Relaxed structures from a DFT study of these cases:
- N on Si's site with added H near the interface of nitrided SiO2 on 4H-SiC(11-20)
- N on Si's site near the interface of nitrided SiO2 on 4H-SiC(11-20)

They can include metastable forms and reference structures, such as a clean host or a free molecule. Learned potentials proposed many of the starting structures, and made any amorphous part.

A periodic cell (C68H4N13O60Si106, charge +4, net moment 1 μB), relaxed in r2SCAN:
251
Lattice="10.6618 0 0 0 10.0772 0 0.2082 1.0451 27.3764" pbc="T T T"
C 2.731 2.132 0.55
Si 2.644 0.175 0.552
Si 0.951 2.875 0.607
Si 9.941 5.392 0.646
Si 8.029 0.405 0.694
Si 4.585 5.297 0.748
Si 0.941 7.839 0.738
Si 6.206 7.822 0.681
C 6.309 9.696 0.692
Si 6.271 2.861 0.753
N 7.85 2.154 0.916
N 0.866 4.636 0.864
N 6.205 4.61 0.907
N 4.633 7.042 0.914
N 10.019 7.137 0.905
N 1.021 9.601 0.865
C 0.045 2.129 2.132
C 8.941 4.671 2.126
C 3.618 9.662 2.128
Si 0.076 0.244 2.154
Si 5.383 0.27 2.176
C 5.353 2.151 2.244
Si 3.577 2.748 2.175
Si 8.908 2.784 2.162
C 3.588 4.644 2.219
Si 1.817 5.279 2.187
Si 7.165 5.296 2.185
C 1.875 7.156 2.222
C 7.205 7.177 2.157
Si 3.649 7.761 2.186
Si 8.986 7.806 2.166
C 8.963 9.703 2.157
Si 2.726 0.223 3.695
Si 8.074 0.254 3.72
C 2.701 2.12 3.723
Si 0.914 2.756 3.711
Si 9.814 5.289 3.715
Si 0.961 7.796 3.745
Si 6.304 7.805 3.724
C 0.942 9.685 3.747
C 6.284 9.694 3.727
C 8.066 2.153 3.752
Si 6.266 2.775 3.755
C 0.937 4.643 3.753
C 6.29 4.665 3.765
Si 4.488 5.28 3.752
C 4.518 7.177 3.77
C 9.83 7.184 3.755
Si 0.061 0.244 5.279
Si 5.398 0.244 5.266
C 0.052 2.134 5.279
C 5.384 2.137 5.293
Si 3.594 2.757 5.271
Si 8.932 2.77 5.288
C 3.609 4.643 5.295
C 8.944 4.654 5.28
Si 1.821 5.277 5.286
Si 7.159 5.292 5.294
C 1.84 7.171 5.296
C 7.171 7.181 5.294
Si 3.622 7.803 5.285
Si 8.952 7.806 5.286
C 3.613 9.689 5.269
C 8.942 9.691 5.282
C 2.716 2.135 6.824
C 8.049 2.139 6.834
Si 0.934 2.764 6.823
Si 6.266 2.77 6.829
C 0.941 4.647 6.831
C 6.277 4.655 6.838
Si 4.489 5.282 6.833
Si 9.822 5.286 6.826
C 4.5 7.175 6.839
C 9.829 7.175 6.837
Si 0.947 7.802 6.825
Si 6.279 7.806 6.833
C 0.944 9.687 6.835
C 6.275 9.69 6.819
Si 2.721 10.322 6.815
Si 8.057 10.325 6.82
Si 5.383 10.328 8.35
C 5.379 2.142 8.363
C 10.714 2.134 8.368
Si 3.596 2.766 8.376
Si 8.933 2.764 8.377
C 8.939 4.647 8.368
C 3.603 4.651 8.369
Si 1.819 5.283 8.374
Si 7.159 5.282 8.381
C 1.825 7.175 8.368
C 7.169 7.173 8.397
Si 3.604 7.807 8.367
Si 8.946 7.803 8.375
C 3.604 9.693 8.366
C 8.942 9.687 8.364
Si 10.72 10.321 8.381
C 2.711 2.139 9.924
C 8.043 2.134 9.914
Si 0.926 2.762 9.923
Si 6.264 2.759 9.909
C 0.934 4.648 9.909
C 6.271 4.657 9.917
Si 4.489 5.285 9.909
Si 9.811 5.274 9.922
C 4.502 7.18 9.902
C 9.81 7.167 9.924
Si 0.952 7.799 9.914
Si 6.257 7.822 9.916
C 0.943 9.686 9.933
C 6.275 9.691 9.875
Si 2.719 10.322 9.92
Si 8.059 10.321 9.905
C 5.385 2.11 11.436
C 3.621 4.662 11.446
C 1.871 7.176 11.426
C 8.949 9.691 11.438
Si 5.391 10.276 11.412
C 10.701 2.135 11.456
Si 8.908 2.743 11.48
Si 3.589 2.758 11.485
C 8.911 4.649 11.462
Si 1.831 5.269 11.453
Si 7.125 5.278 11.483
Si 3.662 7.815 11.451
Si 8.966 7.817 11.478
C 3.604 9.695 11.464
Si 10.729 10.315 11.499
C 7.086 7.236 11.562
N 6.348 7.765 12.901
C 6.307 9.508 12.927
C 7.995 2.085 13.038
Si 0.887 2.728 13.046
Si 6.245 2.735 12.995
C 0.935 4.627 12.99
C 6.25 4.622 13.011
Si 4.509 5.287 13.011
Si 9.839 5.288 12.988
C 4.745 7.226 13.002
C 9.905 7.178 12.983
Si 1.032 7.802 12.992
Si 2.716 10.335 13.038
Si 8.077 10.259 13.009
C 2.67 2.143 13.056
C 0.956 9.685 13.094
N 7.184 7.225 14.069
N 5.237 2.07 14.245
N 2.158 7.093 14.16
N 10.551 2.014 14.333
N 3.508 4.617 14.308
N 9.009 9.594 14.334
Si 1.896 5.388 14.432
Si 7.177 5.408 14.427
Si 8.861 7.862 14.39
Si 5.37 10.376 14.408
Si 3.664 2.849 14.508
C 8.946 4.681 14.529
Si 3.707 7.83 14.511
C 3.664 9.676 14.502
Si 8.957 2.764 14.561
Si 10.604 10.335 14.604
H 3.174 10.011 15.427
O 6.41 10.048 15.567
O 0.852 5.296 15.691
O 9.388 7.102 15.73
H 8.368 2.267 15.818
O 6.422 5.05 15.784
Si 9.892 5.527 15.934
O 4.267 7.304 15.914
O 3.168 2.514 16.014
O 0.445 9.865 16.08
O 4.161 4.681 17.108
Si 6.428 10.007 17.177
Si 5.737 5.069 17.251
O 9.5 5.057 17.409
Si 3.349 3.323 17.453
Si 4.66 7.601 17.473
O 5.147 9.132 17.607
O 7.804 9.335 17.596
O 6.411 1.43 17.701
Si 0.543 9.966 17.741
O 5.851 6.567 17.823
O 0.382 1.449 18.075
O 1.893 3.573 18.061
O 6.446 3.985 18.191
O 1.978 9.451 18.261
O 3.404 7.335 18.434
O 4.249 2.517 18.528
O 10.1 9.119 18.572
Si 5.866 2.561 18.7
Si 0.928 2.653 18.996
Si 9.848 5.012 19.005
Si 8.548 9.262 19.032
O 0.412 6.033 19.305
Si 2.743 8.502 19.346
O 10.298 3.519 19.416
O 7.888 8.004 19.79
O 8.591 5.471 19.916
O 8.297 10.575 19.949
O 3.967 9.275 20.052
O 1.8 2.13 20.243
O 6.363 2.321 20.193
O 1.772 7.903 20.487
Si 0.652 6.775 20.735
Si 8.422 6.85 20.778
Si 7.232 1.19 20.966
O 9.892 7.381 21.236
O 6.157 10.14 21.442
Si 4.574 9.771 21.463
Si 2.352 1.816 21.715
O 3.75 1.033 21.802
O 1.044 5.694 21.884
O 7.455 6.621 22.042
O 8.065 1.939 22.138
O 1.183 0.952 22.452
O 4.306 8.594 22.543
O 2.64 3.154 22.591
O 9.686 4.104 22.638
O 7.003 4.2 22.948
Si 8.332 3.267 23.032
Si 0.191 5.137 23.145
Si 6.834 5.777 23.287
O 5.304 6.296 23.569
Si 4.954 7.876 23.824
O 10.198 6.348 23.972
Si 1.033 10.828 24.041
O 6.405 8.534 24.055
Si 2.315 3.373 24.153
O 1.206 4.523 24.242
O 10.151 10.7 24.443
O 1.909 9.565 24.518
O 8.599 2.786 24.575
O 7.685 5.975 24.673
O 1.674 2.035 24.808
O 3.605 3.734 25.063
Si 9.098 6.645 25.082
O 4.037 8.209 25.146
O 8.907 8.248 25.063
O 7.576 10.518 25.07
Si 8.916 1.331 25.176
Si 7.452 8.923 25.181
Si 2.867 9.154 25.732
Si 4.05 3.997 26.569
O 9.526 6.112 26.576
O 6.926 8.38 26.625
O 3.405 10.474 26.613
O 9.209 1.335 26.784
O 5.597 3.477 26.824
H 0.4 3.605 26.763
O 4.102 5.621 26.843
O 1.917 8.356 26.798
H 5.995 11.077 27.161

A periodic cell (C68H4N13O60Si106, charge +4, net moment 1 μB), relaxed in r2SCAN:
251
Lattice="10.6618 0 0 0 10.0772 0 0.2082 1.0451 27.3764" pbc="T T T"
C 2.706 2.15 0.545
Si 2.624 0.186 0.552
Si 0.923 2.891 0.6
Si 9.917 5.413 0.645
Si 8.007 0.426 0.695
Si 4.56 5.319 0.746
Si 6.188 7.841 0.685
Si 0.921 7.858 0.741
C 6.285 9.717 0.694
Si 6.246 2.882 0.754
N 7.824 2.176 0.918
N 6.179 4.631 0.911
N 0.841 4.654 0.866
N 4.613 7.064 0.912
N 9.996 7.156 0.906
N 0.998 9.619 0.861
C 0.02 2.148 2.131
C 8.919 4.692 2.127
C 3.595 9.683 2.126
Si 0.06 0.26 2.159
Si 5.362 0.289 2.185
C 5.33 2.171 2.248
Si 3.55 2.766 2.168
Si 8.884 2.805 2.162
C 3.566 4.663 2.218
Si 1.792 5.302 2.186
Si 7.141 5.32 2.187
C 1.853 7.176 2.225
C 7.184 7.199 2.162
Si 3.629 7.782 2.189
Si 8.966 7.828 2.171
C 8.942 9.726 2.157
Si 2.708 0.242 3.702
Si 8.058 0.273 3.728
C 2.682 2.14 3.723
Si 0.892 2.775 3.706
Si 4.468 5.303 3.75
Si 9.795 5.313 3.715
Si 6.284 7.826 3.731
C 0.921 9.707 3.747
C 6.266 9.715 3.73
C 8.047 2.175 3.757
Si 6.246 2.795 3.755
C 0.918 4.661 3.755
C 6.271 4.685 3.769
C 4.498 7.197 3.768
C 9.81 7.206 3.758
Si 0.943 7.818 3.751
Si 0.049 0.262 5.286
Si 5.381 0.265 5.274
C 0.04 2.154 5.281
C 5.368 2.158 5.299
Si 3.578 2.778 5.268
Si 8.92 2.79 5.287
C 3.594 4.664 5.295
C 8.931 4.675 5.285
Si 1.806 5.299 5.285
Si 7.146 5.313 5.295
C 1.822 7.192 5.297
C 7.156 7.202 5.296
Si 3.603 7.823 5.286
Si 8.937 7.828 5.295
C 3.598 9.709 5.268
C 8.927 9.713 5.286
Si 2.706 0.266 6.815
Si 8.047 0.268 6.829
C 2.707 2.156 6.827
C 8.041 2.161 6.841
Si 0.925 2.784 6.821
Si 6.261 2.792 6.827
C 0.93 4.667 6.834
C 6.267 4.678 6.847
Si 4.48 5.302 6.828
Si 9.814 5.305 6.829
C 4.485 7.197 6.835
C 9.814 7.197 6.844
Si 0.93 7.821 6.828
Si 6.26 7.828 6.829
C 0.932 9.708 6.837
C 6.265 9.712 6.823
Si 5.37 10.358 8.342
C 5.376 2.17 8.371
C 10.709 2.155 8.372
Si 3.592 2.789 8.37
Si 8.933 2.783 8.379
C 3.596 4.675 8.369
C 8.934 4.669 8.38
Si 1.811 5.299 8.372
Si 7.161 5.299 8.386
C 1.806 7.195 8.37
C 7.16 7.194 8.394
Si 3.579 7.829 8.35
Si 8.936 7.824 8.383
C 3.597 9.716 8.367
C 8.933 9.708 8.373
Si 10.709 10.342 8.382
C 2.708 2.167 9.925
C 8.042 2.155 9.926
Si 0.922 2.781 9.921
Si 6.275 2.792 9.907
C 0.931 4.667 9.916
C 6.274 4.695 9.937
Si 4.49 5.3 9.897
Si 9.806 5.289 9.934
C 4.491 7.202 9.893
C 9.776 7.187 9.948
Si 0.92 7.819 9.909
Si 6.226 7.857 9.861
C 0.931 9.706 9.934
C 6.272 9.715 9.886
Si 8.062 10.344 9.915
Si 2.695 10.355 9.904
C 5.393 2.158 11.441
C 3.647 4.695 11.447
Si 1.842 5.276 11.448
C 1.847 7.186 11.414
Si 3.592 7.856 11.379
Si 5.35 10.355 11.365
C 10.699 2.151 11.462
Si 8.905 2.747 11.498
Si 3.592 2.79 11.479
C 8.905 4.675 11.487
Si 7.112 5.304 11.522
Si 8.946 7.846 11.515
C 3.595 9.725 11.453
C 8.947 9.705 11.455
Si 10.724 10.33 11.504
C 6.997 7.311 11.647
N 6.066 7.982 12.602
C 4.776 7.327 12.926
C 6.248 9.439 12.882
C 2.682 2.164 13.044
Si 0.905 2.732 13.04
Si 6.274 2.745 13.017
C 0.964 4.635 12.991
Si 4.566 5.312 12.995
Si 9.865 5.266 13.009
C 9.892 7.161 13
Si 1.029 7.797 12.989
Si 8.089 10.21 13.042
Si 2.701 10.362 13.03
C 8.007 2.056 13.072
C 6.311 4.651 13.074
C 0.962 9.677 13.083
N 2.163 7.089 14.149
N 5.238 2.07 14.234
N 10.603 1.978 14.33
N 3.576 4.647 14.289
Si 1.962 5.37 14.416
N 9.045 9.543 14.369
Si 5.334 10.388 14.387
Si 3.681 2.874 14.485
Si 9.024 7.788 14.545
Si 3.69 7.865 14.478
C 3.637 9.7 14.502
Si 9.024 2.711 14.591
C 9.067 4.6 14.587
Si 7.313 5.283 14.58
N 7.446 7.037 14.558
Si 10.636 10.315 14.605
H 3.141 10.036 15.423
O 6.436 10.053 15.491
O 1.017 5.157 15.729
H 8.443 2.195 15.844
O 9.802 7.08 15.8
O 4.319 7.29 15.832
O 6.493 4.784 15.859
O 3.154 2.538 15.979
Si 10.073 5.447 15.975
O 0.496 9.849 16.076
O 4.173 4.657 17.139
Si 6.475 10.002 17.111
Si 5.76 4.993 17.288
Si 3.345 3.299 17.44
O 9.59 4.971 17.422
Si 4.716 7.574 17.398
O 5.205 9.105 17.534
O 7.852 9.332 17.541
O 6.438 1.423 17.652
O 5.908 6.533 17.729
Si 0.579 9.937 17.737
O 0.403 1.416 18.084
O 1.902 3.543 18.078
O 6.409 3.96 18.323
O 2.018 9.428 18.255
O 3.463 7.322 18.368
O 4.237 2.432 18.474
O 10.129 9.088 18.555
Si 5.845 2.492 18.702
Si 0.955 2.61 19.016
Si 9.897 4.96 19.027
Si 8.571 9.23 18.995
O 0.456 5.988 19.308
Si 2.801 8.467 19.314
O 10.333 3.472 19.468
O 7.91 7.957 19.729
O 8.628 5.439 19.911
O 8.297 10.524 19.932
O 4.032 9.222 20.033
O 1.839 2.076 20.245
O 6.301 2.191 20.193
O 1.828 7.861 20.452
Si 0.687 6.759 20.723
Si 8.449 6.83 20.751
Si 7.236 1.12 20.968
O 9.92 7.378 21.198
Si 4.599 9.715 21.465
O 6.19 10.061 21.486
Si 2.379 1.772 21.723
O 3.769 0.976 21.797
O 1.059 5.692 21.889
O 7.477 6.617 22.019
O 8.073 1.922 22.103
O 1.195 0.93 22.461
O 4.293 8.547 22.544
O 2.673 3.113 22.593
O 9.689 4.097 22.614
O 7.011 4.192 22.904
Si 8.335 3.253 22.998
Si 0.193 5.126 23.136
Si 6.845 5.766 23.259
O 5.314 6.275 23.556
Si 4.944 7.847 23.833
O 10.205 6.335 23.972
Si 2.324 3.354 24.147
O 6.388 8.517 24.071
Si 1.036 10.816 24.051
O 1.203 4.493 24.223
O 8.591 2.778 24.543
O 1.903 9.548 24.525
O 10.153 10.7 24.455
O 7.691 5.956 24.649
O 1.687 2.02 24.813
O 8.895 8.238 25.049
O 3.6 3.743 25.061
Si 9.095 6.637 25.071
O 7.572 10.512 25.053
Si 8.906 1.333 25.168
O 4.025 8.189 25.154
Si 7.444 8.92 25.182
Si 2.86 9.144 25.743
Si 4.027 4.014 26.57
O 9.509 6.12 26.574
O 6.929 8.396 26.637
O 3.391 10.471 26.619
O 9.178 1.359 26.778
O 5.575 3.496 26.826
H 0.372 3.631 26.756
O 4.08 5.64 26.841
O 1.901 8.358 26.81
H 5.97 11.096 27.163

A periodic cell (C68H4N13O60Si106, net moment 1 μB), relaxed in r2SCAN:
251
Lattice="10.6618 0 0 0 10.0772 0 0.2082 1.0451 27.3764" pbc="T T T"
Si 2.632 0.168 0.601
C 2.721 2.128 0.563
Si 0.946 2.878 0.638
Si 8.015 0.398 0.73
Si 9.948 5.384 0.683
Si 6.196 7.813 0.718
C 6.301 9.686 0.706
Si 6.265 2.85 0.784
Si 4.585 5.284 0.78
Si 0.933 7.84 0.774
N 7.851 2.149 0.911
N 0.873 4.641 0.855
N 6.21 4.603 0.901
N 4.622 7.035 0.911
N 10.007 7.134 0.905
N 1.003 9.603 0.854
C 0.039 2.125 2.135
C 8.931 4.665 2.126
C 3.616 9.656 2.131
Si 0.073 0.236 2.174
Si 5.374 0.26 2.204
C 5.345 2.143 2.248
Si 3.58 2.742 2.204
Si 8.909 2.775 2.178
C 3.58 4.639 2.222
Si 1.816 5.27 2.206
Si 7.162 5.281 2.202
C 1.871 7.151 2.224
C 7.202 7.169 2.162
Si 3.643 7.75 2.212
Si 8.977 7.796 2.187
C 8.96 9.697 2.161
Si 2.717 0.215 3.714
Si 8.067 0.245 3.738
C 2.691 2.115 3.729
Si 0.915 2.749 3.725
Si 9.819 5.28 3.73
Si 6.295 7.795 3.745
C 0.935 9.684 3.744
C 6.283 9.687 3.734
C 8.061 2.148 3.753
Si 6.268 2.764 3.766
C 0.932 4.642 3.751
C 6.282 4.658 3.764
Si 4.491 5.271 3.765
C 4.514 7.172 3.772
C 9.826 7.181 3.758
Si 0.954 7.791 3.759
Si 0.057 0.236 5.287
Si 5.392 0.234 5.278
C 0.047 2.13 5.278
C 5.379 2.13 5.291
Si 3.597 2.747 5.278
Si 8.936 2.758 5.292
C 3.601 4.637 5.293
C 8.936 4.647 5.277
Si 1.823 5.269 5.289
Si 7.161 5.279 5.296
C 1.837 7.167 5.294
C 7.171 7.174 5.296
Si 3.617 7.793 5.296
Si 8.945 7.797 5.296
C 3.611 9.682 5.269
C 8.942 9.685 5.282
C 2.712 2.129 6.822
C 8.045 2.133 6.831
Si 0.936 2.752 6.82
Si 6.267 2.756 6.826
C 0.938 4.641 6.827
C 6.272 4.648 6.832
Si 4.493 5.272 6.829
Si 9.827 5.276 6.821
C 4.499 7.169 6.836
C 9.829 7.17 6.834
Si 0.944 7.793 6.828
Si 6.276 7.795 6.84
C 0.943 9.682 6.831
C 6.275 9.681 6.819
Si 2.718 10.313 6.817
Si 8.052 10.315 6.823
C 5.377 2.128 8.353
C 10.71 2.129 8.362
Si 3.601 2.752 8.367
Si 8.934 2.752 8.371
C 3.603 4.642 8.363
C 8.938 4.641 8.36
Si 1.826 5.273 8.363
Si 7.165 5.276 8.367
C 1.827 7.168 8.361
C 7.17 7.17 8.397
Si 3.605 7.796 8.366
Si 8.944 7.796 8.373
C 3.605 9.684 8.361
C 8.941 9.682 8.362
Si 5.385 10.311 8.353
Si 10.717 10.312 8.375
C 2.707 2.129 9.913
C 8.04 2.13 9.912
Si 0.931 2.749 9.906
Si 6.26 2.757 9.885
C 0.938 4.642 9.901
C 6.272 4.641 9.889
Si 4.498 5.273 9.894
Si 9.821 5.268 9.902
C 4.508 7.171 9.892
C 9.815 7.164 9.919
Si 0.956 7.792 9.906
Si 6.265 7.803 9.935
C 0.944 9.678 9.926
C 6.274 9.684 9.886
Si 2.72 10.309 9.912
Si 8.052 10.312 9.902
C 10.71 2.122 11.445
C 5.362 2.164 11.401
C 8.932 4.632 11.44
C 3.616 4.657 11.431
Si 7.146 5.23 11.44
Si 1.839 5.268 11.431
C 1.887 7.176 11.417
Si 3.696 7.805 11.447
C 8.938 9.684 11.44
Si 5.391 10.348 11.404
Si 8.928 2.741 11.461
Si 3.587 2.767 11.453
Si 8.944 7.799 11.468
C 3.615 9.694 11.455
Si 10.72 10.301 11.48
C 7.087 7.141 11.558
N 6.362 7.494 12.868
C 6.289 9.926 12.921
C 2.676 2.144 13.045
C 8.038 2.139 13.029
Si 0.898 2.716 13.018
Si 6.248 2.726 12.969
C 0.941 4.627 12.98
C 6.261 4.594 12.987
Si 4.513 5.257 12.983
Si 9.85 5.277 12.955
C 4.818 7.149 12.982
C 9.915 7.168 12.971
Si 1.044 7.799 12.971
Si 2.723 10.334 13.014
Si 8.058 10.317 12.988
C 0.962 9.676 13.086
N 7.206 7.087 14.034
N 2.186 7.109 14.147
N 10.577 1.995 14.33
N 5.233 2.18 14.292
N 3.508 4.632 14.312
Si 8.831 7.836 14.344
N 8.983 9.583 14.321
Si 7.207 5.336 14.4
Si 1.911 5.403 14.394
Si 3.77 7.827 14.44
Si 5.372 10.492 14.376
Si 8.992 2.761 14.528
Si 3.65 2.883 14.478
C 8.982 4.659 14.523
C 3.698 9.684 14.468
Si 10.584 10.315 14.561
H 3.179 9.974 15.393
O 6.358 10.104 15.588
O 0.875 5.321 15.684
O 9.388 7.106 15.713
H 8.405 2.271 15.795
O 6.467 4.978 15.79
Si 9.91 5.539 15.884
O 4.281 7.329 15.897
O 3.131 2.534 16.001
O 0.416 9.869 16.08
O 4.167 4.689 17.12
Si 5.752 5.057 17.219
Si 6.415 10.018 17.167
Si 3.342 3.331 17.415
O 9.529 5.079 17.389
Si 4.675 7.599 17.438
O 7.801 9.348 17.59
O 5.167 9.12 17.654
Si 0.534 9.972 17.712
O 6.423 1.414 17.775
O 5.86 6.557 17.8
O 0.403 1.452 18.098
O 1.905 3.595 18.081
O 6.427 3.994 18.222
O 1.962 9.44 18.256
O 3.429 7.339 18.434
O 4.229 2.514 18.508
O 10.095 9.152 18.591
Si 5.84 2.57 18.708
Si 0.94 2.67 18.997
Si 9.862 5.029 18.968
Si 8.537 9.288 19.019
O 0.429 6.042 19.302
Si 2.749 8.503 19.325
O 10.306 3.539 19.413
O 7.889 8.031 19.8
O 8.611 5.496 19.896
O 8.272 10.596 19.95
O 3.945 9.301 20.058
O 6.315 2.343 20.22
O 1.793 2.162 20.27
O 1.79 7.898 20.483
Si 0.66 6.782 20.729
Si 8.431 6.865 20.766
Si 7.207 1.212 20.963
O 9.902 7.399 21.225
O 6.141 10.156 21.45
Si 4.558 9.781 21.468
Si 2.34 1.834 21.74
O 3.736 1.042 21.821
O 1.035 5.705 21.888
O 7.467 6.626 22.031
O 8.053 1.963 22.127
O 1.172 0.969 22.469
O 4.305 8.594 22.537
O 2.642 3.165 22.62
O 9.685 4.113 22.645
O 7.004 4.221 22.942
Si 8.327 3.278 23.042
Si 0.183 5.156 23.158
Si 6.841 5.799 23.291
O 5.304 6.311 23.552
Si 4.941 7.888 23.84
O 10.179 6.367 23.968
O 6.394 8.536 24.06
Si 1.021 10.842 24.066
Si 2.316 3.392 24.189
O 1.21 4.55 24.242
O 10.133 10.719 24.436
O 1.909 9.587 24.523
O 8.587 2.79 24.573
O 7.691 5.988 24.668
O 1.644 2.061 24.815
O 7.56 10.525 25.023
O 3.603 3.741 25.086
Si 9.1 6.661 25.113
O 4.007 8.223 25.134
O 8.889 8.262 25.051
Si 8.896 1.335 25.197
Si 7.433 8.935 25.203
Si 2.849 9.171 25.77
Si 4.043 3.99 26.618
O 9.54 6.123 26.578
O 6.909 8.396 26.629
O 3.392 10.489 26.615
O 9.173 1.316 26.784
O 5.595 3.471 26.831
H 0.41 3.614 26.78
O 4.111 5.619 26.846
O 1.886 8.367 26.796
H 5.97 11.077 27.192
